Computed values

monoclinic Li2HfSSe2 (C2/m, no. 12) | r2SCAN | average of the 7 shortest interatomic distances from the Li site: 2.904 angstrom